Task: estimate the PET-OMat-S (machine-learned potential) result for NScZr (P-6m2).
Answer: formation energy -1.27 eV per atom